formula & case & method & remark & result \\
\hline
wurtzite ZnO(0001) film sandwiched between N-terminated HfN(111) electrodes under short-circuit conditions & 8 cation planes thick, rock-salt HfN strained to fit the film, abrupt single-domain model & PBEsol with a finer k-mesh on r2SCAN+rVV10 geometries & the same calculation in HSE06 missed its lab check; an electrode reconstructed; sensitive to the k-mesh; carriers spilled into the film in r2SCAN+rVV10, so barriers and fields reflect a pinned band edge, not the interface & electron barrier (interface that the polarization points away from) -1.44 eV; electron barrier (interface that the polarization points toward) -0.21 eV; hole barrier (interface that the polarization points away from) 2.15 eV; hole barrier (interface that the polarization points toward) 0.91 eV \\
ZrO2(001) thin-film capacitor (polar Pca21 phase, SrO-terminated SrVO3(001) electrodes, short-circuited) & 8 cation planes thick, cubic perovskite SrVO3 strained to fit the film, abrupt single-domain model, polarization counted from cubic fluorite & r2SCAN+rVV10 & the same calculation in HSE06 missed its lab check; the electrode is strained by up to 6.3%; sensitive to spin & electron barrier (interface that the polarization points away from) 1.44 eV; electron barrier (interface that the polarization points toward) 2.01 eV; hole barrier (interface that the polarization points away from) 2.96 eV; hole barrier (interface that the polarization points toward) 2.39 eV \\
MFM capacitor at V = 0 (film: Pca21 Hf0.5Zr0.5O2 (001), both electrodes: W (110)) & 8 cation planes thick, ordered alloy, bcc W strained to fit the film, single domain, polarization counted from cubic fluorite, with Sn in place of all the outermost cations at its top interface, polarized toward the top interface & HSE06 band edges on the r2SCAN+rVV10 line-up & this method missed its lab check; an interface reacted & electron barrier (interface that the polarization points away from) 2.24 eV; electron barrier (interface that the polarization points toward) 2.83 eV; hole barrier (interface that the polarization points away from) 3.60 eV; hole barrier (interface that the polarization points toward) 3.01 eV \\
polar Pca2_1 Hf0.5Zr0.5O2(001) slab between the B faces of two ZrB2(0001) electrodes shorted together & 8 cation planes thick, ordered alloy, AlB2-type ZrB2 strained to fit the film, abrupt single-domain model, polarization counted from cubic fluorite & r2SCAN+rVV10 & the same calculation in HSE06 missed its lab check & electron barrier (interface that the polarization points toward) 2.64 eV; hole barrier (interface that the polarization points toward) 2.02 eV \\
MFM capacitor at V = 0 (film: Pca21 Hf0.5Zr0.5O2 (111), both electrodes: Ru (0001)) & 6 cation planes thick, ordered alloy, hcp Ru strained to fit the film, abrupt single-domain model, polarization counted from cubic fluorite, with Ta in place of the metal of the electrode's first plane at its top interface, polarized toward the top interface & PBEsol on r2SCAN+rVV10 geometries & the same calculation in HSE06 missed its lab check; the film became distorted at an interface & electron barrier (interface that the polarization points away from) 1.50 eV; electron barrier (interface that the polarization points toward) 1.01 eV; hole barrier (interface that the polarization points away from) 2.52 eV; hole barrier (interface that the polarization points toward) 3.00 eV \\
short-circuited Mo(110)/wurtzite Al0.67Sc0.33N(0001)/Mo(110) capacitor & 8 cation planes thick, ordered alloy with zigzag chains of the rarer cation, bcc Mo strained to fit the film, abrupt single-domain model, with 1 N removed and 1 O added for each outermost cation at its top interface, polarized away from the top interface & HSE06 band edges on the r2SCAN+rVV10 line-up & this method missed its lab check & electron barrier (interface that the polarization points away from) 1.32 eV; electron barrier (interface that the polarization points toward) 1.80 eV; hole barrier (interface that the polarization points away from) 3.00 eV; hole barrier (interface that the polarization points toward) 2.51 eV \\
a shorted capacitor of wurtzite AlN (0001) between Pt(111) electrodes & 8 cation planes thick, fcc Pt strained to fit the film, abrupt single-domain model, with 1/3 N removed for each outermost cation at its top interface, polarized toward the top interface & HSE06 band edges on the r2SCAN+rVV10 line-up & this method missed its lab check; an electrode reconstructed & electron barrier (interface that the polarization points away from) 3.50 eV; electron barrier (interface that the polarization points toward) 1.50 eV; hole barrier (interface that the polarization points away from) 2.11 eV; hole barrier (interface that the polarization points toward) 4.11 eV \\
KNbO3(001) thin-film capacitor (polar tetragonal P4mm phase) with Co-terminated CoAl(001) electrodes at zero bias (short circuit) & 16 cation planes thick, ending in NbO2 below and KO above, CsCl-type CoAl strained to fit the film, abrupt single-domain model, polarized toward the top interface, reached by spontaneous reversal from the opposite polarity & HSE06 band edges on the r2SCAN+rVV10 line-up & this method missed its lab check; sensitive to the k-mesh; carriers spilled into the film in r2SCAN+rVV10, so barriers and fields reflect a pinned band edge, not the interface & electron barrier (interface that the polarization points away from) 0.62 eV; electron barrier (interface that the polarization points toward) 0.07 eV; hole barrier (interface that the polarization points away from) 2.28 eV; hole barrier (interface that the polarization points toward) 2.84 eV \\
a shorted capacitor of tetragonal (P4mm) PbTiO3 (001) between SrO-ended SrRuO3(001) electrodes & 17 cation planes thick, ending in TiO2, cubic perovskite SrRuO3 strained to fit the film, abrupt single-domain model, with Nb in place of all the outermost cations at its top interface, polarized away from the top interface, reached by spontaneous reversal from the opposite polarity & PBEsol with a finer k-mesh on r2SCAN+rVV10 geometries & the same calculation in HSE06 missed its lab check; sensitive to the k-mesh; carriers spilled into the film in r2SCAN+rVV10, so barriers and fields reflect a pinned band edge, not the interface; electrons in the film probably pin an interface's barrier & electron barrier (interface that the polarization points away from) 0.38 eV; electron barrier (interface that the polarization points toward) -0.30 eV; hole barrier (interface that the polarization points away from) 1.28 eV; hole barrier (interface that the polarization points toward) 1.96 eV \\
MFM capacitor at V = 0 (film: Pca21 Hf0.5Zr0.5O2 (001), both electrodes: Mo (110)) & 8 cation planes thick, ordered alloy, bcc Mo strained to fit the film, abrupt single-domain model, polarization counted from cubic fluorite, with Hf in place of all the outermost cations at its top interface, polarized away from the top interface & RPBE on r2SCAN+rVV10 geometries & the same calculation in HSE06 missed its lab check & electron barrier (interface that the polarization points away from) 1.35 eV; electron barrier (interface that the polarization points toward) 1.45 eV; hole barrier (interface that the polarization points away from) 2.80 eV; hole barrier (interface that the polarization points toward) 2.70 eV \\
MFM capacitor at V = 0 (film: Pca21 HfO2 (001), both electrodes: W (110)) & 8 cation planes thick, bcc W strained to fit the film, abrupt single-domain model, polarization counted from cubic fluorite, with 1/2 O removed for each outermost cation at its top interface, polarized toward the top interface & PBEsol with a finer k-mesh on r2SCAN+rVV10 geometries & the same calculation in HSE06 missed its lab check & electron barrier (interface that the polarization points away from) 1.48 eV; electron barrier (interface that the polarization points toward) 1.27 eV; hole barrier (interface that the polarization points away from) 2.89 eV; hole barrier (interface that the polarization points toward) 3.10 eV \\
short-circuited Ru(0001)/wurtzite AlN(0001)/Ru(0001) capacitor & 8 cation planes thick, hcp Ru strained to fit the film, abrupt single-domain model, with 1/3 N removed for each outermost cation at its top interface, polarized away from the top interface & PBEsol with a finer k-mesh on r2SCAN+rVV10 geometries & the same calculation in HSE06 missed its lab check & electron barrier (interface that the polarization points away from) 1.90 eV; electron barrier (interface that the polarization points toward) 2.66 eV; hole barrier (interface that the polarization points away from) 2.34 eV; hole barrier (interface that the polarization points toward) 1.57 eV \\
shorted capacitor of polar (Pca21) Hf0.5Zr0.5O2 (001) on Ti-ended TiN(111) and under RuAl(110) & 8 cation planes thick, ordered alloy, rock-salt TiN and CsCl-type RuAl strained to fit the film, abrupt single-domain model, polarization counted from cubic fluorite, polarized away from the top interface & TASK on r2SCAN+rVV10 geometries & the same calculation in HSE06 missed its lab check; the film became distorted at an interface & electron barrier (interface that the polarization points away from) 1.83 eV; electron barrier (interface that the polarization points toward) 0.51 eV; hole barrier (interface that the polarization points away from) 3.46 eV; hole barrier (interface that the polarization points toward) 4.78 eV \\
polar Pca2_1 Hf0.5Zr0.5O2(001) slab between the Ti faces of two TiN(111) electrodes shorted together & 8 cation planes thick, ordered alloy, rock-salt TiN strained to fit the film, abrupt single-domain model, polarization counted from cubic fluorite, with Y in place of all the outermost cations and 1/2 O removed for each outermost cation at its top interface, polarized toward the top interface & r2SCAN+rVV10 & the same calculation in HSE06 missed its lab check & electron barrier (interface that the polarization points away from) 0.83 eV; electron barrier (interface that the polarization points toward) 0.51 eV; hole barrier (interface that the polarization points away from) 3.76 eV; hole barrier (interface that the polarization points toward) 4.08 eV \\
polar Pca2_1 ZrO2(001) slab between the Ti faces of two TiN(111) electrodes shorted together & 8 cation planes thick, rock-salt TiN strained to fit the film, abrupt single-domain model, polarization counted from cubic fluorite, with 1/2 O removed and 1/2 N added for each outermost cation at its top interface, polarized toward the top interface & TASK on r2SCAN+rVV10 geometries & the same calculation in HSE06 missed its lab check; a band edge is near the Fermi level in r2SCAN+rVV10, so carriers may spill into the film; electrons in the film probably pin an interface's barrier & electron barrier (interface that the polarization points away from) 1.01 eV; electron barrier (interface that the polarization points toward) 0.07 eV; hole barrier (interface that the polarization points away from) 4.14 eV; hole barrier (interface that the polarization points toward) 5.07 eV \\
short-circuited Ru(0001)/wurtzite Al0.67Sc0.33N(0001)/Ru(0001) capacitor & 8 cation planes thick, ordered alloy with zigzag chains of the rarer cation, hcp Ru strained to fit the film, abrupt single-domain model, with 1/3 N added for each outermost cation at its top interface, polarized toward the top interface & HSE06 band edges on the r2SCAN+rVV10 line-up & this method missed its lab check & electron barrier (interface that the polarization points away from) 1.74 eV; electron barrier (interface that the polarization points toward) 2.23 eV; hole barrier (interface that the polarization points away from) 2.50 eV; hole barrier (interface that the polarization points toward) 2.01 eV \\